H interstitial in low-density amorphous InGaZnO4 (4.75 g/cm³), 168-atom sample no. 4 by DD-PBE0 + transition-state theory with r2SCAN prefactors (remark: a learned potential made the glass; the activation energy is too high, to judge by measurements) → log10 D_eff [cm²/s] (T = 100 °C, E_F = CBM, trapping at q = -1) -25.9, log10 D_eff [cm²/s] (T = 200 °C, E_F = CBM, trapping at q = -1) -20.6, log10 D_eff [cm²/s] (T = 300 °C, E_F = CBM, trapping at q = -1) -17.1, log10 D_eff [cm²/s] (T = 400 °C, E_F = CBM, trapping at q = -1) -14.7
reaction Hf(CH3)2Cp2* → Hf(cyclo[CCHCHCHCH])(CH3)2(Cp)* + H* on Si-terminated HfSi(210) (axes b < c < a) by harmonic transition-state theory on optB88-vdW//rev-vdW-DF2 (remark: the same calculation in rev-vdW-DF2 missed its lab check on barriers) → log₁₀ of the forward rate constant k_f (s⁻¹) at 200 °C 3.7, log₁₀ of the forward rate constant k_f (s⁻¹) at 300 °C 5.3, log₁₀ of the forward rate constant k_f (s⁻¹) at 400 °C 6.4, reactive sticking coefficient at 300 °C (log10) -1.3
diamond cubic Si [Fd-3m], Li(i)-Au(Si), charge 0, spin 1, about C3v symmetry, nucleus: Si with 3 Si at 2.33 Å and 1 Au at 2.36 Å, 2.36 Å from the atom with the most spin by hybrid DFT (HSE06) (remark: the ground state is unsure; rough, as it's sensitive to the k-mesh; the isotropic part lacks core polarization) → ²⁹Si HFC A_xx (principal value of smallest magnitude) 16.8 MHz, middle principal silicon-29 HFC value by magnitude 16.8 MHz, ²⁹Si HF tensor principal value A_ii (largest in magnitude) 19.4 MHz
4H-SiC [P63mc], Si on C's site next to Ti on Si's site, 4H polytype, charge -1, spin 1/2, on the quasi-cubic site of C and the quasi-cubic site of Si, about Cs symmetry, nucleus: Ti with 4 C at 1.98 to 2.36 Å and 3 Si at 2.35 to 2.64 Å, part of the defect and with the most spin by r2SCAN on HSE06 geometries (remark: a mean over unlike nuclei or directions) → Voronoi atomic spin population ρ 0.562 electrons
amorphous ternary oxide containing indium and zinc in a mole ratio of 1 to 3, O atom (bonded to 4 Zn; 3.19 Å from the defect) at an O vacancy holding two H (charge +2; as one H on metal and a hydroxyl; the missing O was bonded to 4 Zn; nearest metals Zn at 1.9 Å, Zn at 1.9 Å, Zn at 2.1 Å, Zn at 3.2 Å and Zn at 3.4 Å) by DFT (r2SCAN) (remark: such values missed their lab check; a learned potential made the glass) → ¹⁷O C_Q -1.27 MHz, quadrupolar asymmetry 0.29
gaseous Mo(NtBu)2Br, name: bromobis(tert-butylimido)molybdenum by binary-encounter-Bethe (BEB) theory on G0W0 levels//ωB97X-D3(BJ) (remark: not checked against measurements) → electron-impact ionisation rate coefficient for Maxwellian electrons at kT = 2 eV 1.2e-15 m³/s, electron-impact ionisation rate coefficient for Maxwellian electrons at kT = 3 eV 8.7e-15 m³/s, electron-impact ionisation rate coefficient for Maxwellian electrons at kT = 5 eV 5.4e-14 m³/s, electron-impact ionisation rate coefficient for Maxwellian electrons at kT = 10 eV 2.7e-13 m³/s
initially bare α-Al2O3(0001), then modified (O replaced by 2 Cl: 5.1 per nm²), recoil ejection of AlCl from the surface, kick along the outward normal to the group fragment of 1 Al and 1 Cl as a whole with ligands that it shared with its neighbours, which has 2 Al-O, 2 Al-Cl and 1 Cl-Al bonds to the surface and whose Al lies 4.32 Å below the highest atom, 1.37 nm² cell at 0 K by r2SCAN molecular dynamics (remark: not checked against measurements; may be off, as the trajectory didn't conserve energy well; it passes close to another atom; the threshold for a recoil of one of its atoms alone could be quite different) → E_th (Al ejected as AlCl3) 9.71 eV
amorphous In-Ga oxide (In:Ga = 1:5), H atom (neighbours Ga at 1.52 Å (which has 3 O); nearest O at 2.63 and 2.72 Å) at an O vacancy holding one H (charge -1; as H on metal; the missing O was bonded to 1 In and 2 Ga; nearest metals Ga at 1.8 Å, In at 2.1 Å, Ga at 2.1 Å, Ga at 3.4 Å and Ga at 3.6 Å) by DFT (r2SCAN) (remark: such values missed their lab check, which had only other elements; a learned potential made the glass; metals trap two of the electrons, and in HSE06 such forms are almost never as stable as charge +1) → ²H NMR quadrupolar coupling parameter C_Q 0.088 MHz, quadrupolar asymmetry 0.04
Si3Ge (P-4m2) with Tl on 4.17% of the Si sites (1.5×10²¹ cm⁻³), ordered alloy, periodic array of neutral dopants, site beside 2 Si and 2 Ge, at the undoped r2SCAN lattice, site symmetry mm2, no spin-orbit coupling by HSE06 on r2SCAN geometries (remark: not checked against measurements; another form is close in energy, and other methods may prefer it) → Fermi level position below the valence band maximum of the undoped host at the same hole concentration with a jellium background 0.434 eV
α-cristobalite SiO2(101) with a single-silanol density of 4.9 nm⁻², band of the antisymmetric Si-O stretch of O bonded to two Si (one mode per cell) at the reacting site after the step O-H* + SiH3(NiPr2) → O-SiH3* + HNiPr2, 1.6 nm² cell by DFT-PBEsol (remark: not checked against measurements; another conformer than in r2SCAN+rVV10; the product may have lower forms; rough, from few k-points) → sum of the two in-plane components of the infrared intensity per cell 91 km/mol
zinc blende GaAs [F-43m], Se(As)-As(Ga), charge +1, atom: As with 3 As at 2.49 Å and 1 Se at 3.02 Å, part of the defect by DFT (r2SCAN) → QTAIM atomic charge of As in the ground state 0.18 e, shift in the QTAIM atomic charge of As from its value in the defect-free crystal 0.85 e
tetragonal SrTiO3 [I4/mcm], Re on Ti's site, net spin 0 μB at charge +3 and 1 μB at charge +2 by hybrid DFT (HSE06) (remark: the carrier changes its orbital on the way; depends on the cell's size; may include a distortion of the host itself; such barriers missed their lab check, and real ones can be far lower) → activation barrier for capture of an electron at charge +3, Marcus model 0.03 eV, classical hole trapping barrier from configuration-coordinate potential energy curves, defect charge +2 before capture 0.35 eV, Marcus hole-capture barrier, q = +2 0.34 eV
(001)-oriented polar orthorhombic Hf0.5Zr0.5O2 (space group Pca2_1) between short-circuited oxygen-terminated IrO2(100) electrodes, 8 cation planes thick, ordered alloy, rutile IrO2 strained to fit the film, abrupt single-domain model, polarization counted from cubic fluorite, with 1/2 O removed for each outermost cation at its top interface, polarized away from the top interface by r2SCAN+rVV10 (remark: not checked against measurements) → out-of-plane internal field E_int in the film (positive if parallel to the polarization) -5.4 MV/cm
the reaction Co(Me-amd)2* → Co(Me-amd)* + Me-amd* on Co/Si-terminated CoSi(100) precovered with 14.1 Si per nm², 1.56 nm² cell, Me-amd: N,N'-dimethylacetamidinate by rev-vdW-DF2 (remark: the barrier may be far too high, as the path may not begin at the reactant's lowest pose; the surface itself rearranges; the saddle is mainly another motion than the bond's breaking; DFT didn't follow the whole path) → cobalt-nitrogen distance in the activated complex (bond being broken) 2.01 Å, imaginary frequency of the transition state (magnitude, rigid slab) 97 cm^-1, q_Bader(ads) at the TS -2.21 e, E_ZPE(TS) − E_ZPE(IS) -0.07 eV
pristine (100) facet of Cu, ordered monolayer of the alcohol C12H26O (R-OH → RO* + ½ H2, R = dodecyl), 3.94 molecules per nm², 1 per cell by rev-vdW-DF2 (remark: this kind of calculation missed its lab check; such tilts were far too large) → tail tilt angle θ from the surface normal 48 degrees
a-InGaZnO (In:Ga:Zn = 3:2:1), Ga atom (neighbours O at 1.86, 1.87, 1.99 and 2.04 Å; H at 1.67 Å; nearest metal Zn at 2.85 Å; 1.67 Å from the defect) at interstitial H (charge -1; as H on metal; nearest metals Ga at 1.7 Å, Zn at 1.7 Å, Ga at 2.4 Å, In at 2.9 Å and In at 2.9 Å) by HSE06 ΔSCF on r2SCAN geometries (remark: not checked against measurements; a learned potential made the glass; usually not the lowest form at this charge; without the cell's charged background, about 0.2 eV higher per unit of positive charge) → Ga 2p core-level binding energy shift relative to the Ga average in the defect-free film -0.32 eV
gas-phase ion-pair formation e⁻ + PtCl2(tmeda) → PtCl(tmeda)⁺ + Cl⁻ + e⁻, tmeda: tetramethylethylenediamine by ωB97M-V//ωB97X-D3(BJ) (remark: not checked against measurements) → 0 K thermochemical limit for the reaction 6.38 eV
rock salt MgO, Cu(Mg), charge -1, atom: O with 5 Mg at 2.00 to 2.08 Å and 1 Cu at 2.23 Å, 2.2 Å from the defect by r2SCAN ΔSCF (remark: such values missed their lab check) → O 1s core-level binding energy shift from the defect-free crystal -0.85 eV, O 1s BE shift due to initial-state effects, relative to the perfect lattice -0.63 eV, core-hole screening component of the oxygen 1s XPS chemical shift vs. the defect-free crystal -0.22 eV
monoclinic Ga2O3, S(O)-Li(Ga), charge 0, on the Ga site with 4 O at 1.84 to 1.87 Å and the O site with 3 Ga at 1.84 to 1.94 Å, atom: S with 1 O at 1.73 Å, 2 Ga at 2.29 to 2.52 Å and 1 Li at 2.52 Å, part of the defect by HSE06 ΔSCF on r2SCAN geometries (remark: such values missed their lab check, which had only other elements) → S 2p binding energy minus that of sulfur substituting for oxygen in charge state 0 1.37 eV
Zn/Zr co-substituted AlN in the layered hexagonal phase, kept flat, with cation-site fractions of 16.7% and 16.7%, respectively, clamped to the wurtzite phase's (0001) plane at -1% biaxial strain, one quasi-random Al32Zn8Zr8N48 cell by DFT (r2SCAN) (remark: not checked against measurements) → unit-cell dimension a 3.193 Å, lattice parameter c 4.740 Å
wurtzite AlN [P63mc], C on N's site next to Sc on Al's site, in its lowest form at each charge by hybrid DFT (HSE06) (remark: a doubtful electronic state; its two charges lie on unlike sites or axes; not checked against measurements) → ε(+3/0) − E_VBM at ΔV/V = -1.5% (hydrostatic) 0.453 eV, ε(+3/0) − E_VBM at ΔV/V = +1.5% (hydrostatic) 0.515 eV, defect level E(+3/0) − E_v, (001) biaxial strain of -2% 0.606 eV, defect level E(+3/0) − E_v, (001) biaxial strain of +2% 0.385 eV, CTL (+3/0) from the valence band edge at -1% strain, [100] uniaxial loading, most favourable orientation 0.525 eV, CTL (+3/0) from the valence band edge at +1% strain, [100] uniaxial loading, most favourable orientation 0.471 eV
substitutional Si–S vacancy complex, with Si at the Mo site, in freestanding monolayer 2H-MoS2 by r2SCAN+rVV10 (remark: not checked against measurements) → formation energy when neutral (from diamond-structure Si, bcc Mo and α-S) 5.21 eV
silicon adatom on the Pd termination of Fe2P-type Pd2Si(11-20), ideal cut, lowest-energy termination by RPBE + transition-state theory with r2SCAN vibrations (remark: the same calculation in r2SCAN missed its lab check on pure metals' adatoms; the vibrations may not be converged with the k-points; a lower path may exist; no saddle was resolved above the path's highest minimum; the saddle point is unconfirmed; this ideal face wouldn't be stable in equilibrium; the crystal distorts easily, so it may depend on the cell; may be far off, as the crystal is nearly unstable) → log10 D_defect (cm²/s) at 300 °C, ⊥ [001] -10.4, decimal logarithm of the thickness-weighted surface mass diffusivity δD in cm³/s at 100 °C, across [001], in the stoichiometric crystal -32.3, decimal logarithm of the thickness-weighted surface mass diffusivity δD in cm³/s at 300 °C, across [001], in the stoichiometric crystal -26.5, decimal logarithm of the thickness-weighted surface mass diffusivity δD in cm³/s at 400 °C, across [001], in the stoichiometric crystal -25.0
amorphous In-Ga-Zn oxide (In:Ga:Zn = 5:1:6), Zn atom (with a share of the trapped electrons; neighbours O at 1.99, 2.06 and 2.17 Å; nearest metal Zn at 2.43 Å; 1.6 Å from the defect) at an O vacancy with one H 2.4 Å away (charge -1; as H on metal; the missing O was bonded to 1 In and 2 Zn; the metals nearest to the vacant site are Zn at 1.5 Å, Zn at 1.6 Å, In at 2.4 Å, Zn at 2.8 Å and Zn at 2.9 Å) by DFT (r2SCAN) (remark: such values missed their lab check; a learned potential made the glass; it may ionize in a larger cell; metals trap two of the electrons, and in HSE06 such forms are almost never as stable as charge +1) → C_Q (e²qQ/h) of ⁶⁷Zn -23.1 MHz, quadrupolar asymmetry 0.58